Calculations on a single Zr adatom on bare InP(110) with rev-vdW-DF2 (remark: the same calculation in r2SCAN+rVV10 missed its lab check on metal adatoms; the adatom is metastable, as it's lower once it enters or rearranges the surface; it lies within the top layers, so is no ordinary adatom) yield an energy change on adsorbing an isolated atom on the surface (negative if bound) of -5.078 eV.
Calculations on a Hf monomer on Fe(100) with RPBE (remark: the same calculation in r2SCAN+rVV10 missed its lab check on metal adatoms) yield an energy change on adsorbing an isolated atom on the surface (negative if bound) of -5.475 eV.
With PBEsol, we obtain for a lone In adatom on the H-terminated 4H-SiC(0001) surface, one H per top-layer Si (remark: the same calculation in r2SCAN+rVV10 missed its lab check on metal adatoms) an energy change on adsorbing an isolated atom on the surface (negative if bound) of -0.491 eV.
With r2SCAN+rVV10, we obtain for a single tungsten adatom on Cu(111) whose surface layer is a quarter Ta (remark: this method missed its lab check on metal adatoms; a lower site may have been missed; the adatom is metastable, as it's lower once it enters or rearranges the surface; the adatom is partly embedded, or the surface buckles under it; the added element's arrangement is assumed) an energy change on adsorbing an isolated atom on the surface (negative if bound) of -4.839 eV.
With RPBE, we obtain for a single Na adatom on Al(100) (remark: the same calculation in r2SCAN+rVV10 missed its lab check on metal adatoms) an energy change on adsorbing an isolated atom on the surface (negative if bound) of -1.536 eV.
With rev-vdW-DF2, we obtain for an adsorbed Sn monomer on Si(100)-(2×1) with one Cl at each end of every surface dimer (remark: the same calculation in r2SCAN+rVV10 missed its lab check on metal adatoms; the adatom is metastable, as it's lower once it enters or rearranges the surface) an energy change on adsorbing an isolated atom on the surface (negative if bound) of -1.541 eV.
With RPBE, we obtain for a single Zr adatom on Ag(100) (remark: the same calculation in r2SCAN+rVV10 missed its lab check on metal adatoms) an energy change on adsorbing an isolated atom on the surface (negative if bound) of -2.914 eV.
With RPBE, we obtain for a Ti monomer on Pd(100) (remark: the same calculation in r2SCAN+rVV10 missed its lab check on metal adatoms; the adatom is metastable, as it's lower once it enters or rearranges the surface; the program warned about an electronic state; the slab's magnetism may be an artefact) an energy change on adsorbing an isolated atom on the surface (negative if bound) of -6.397 eV.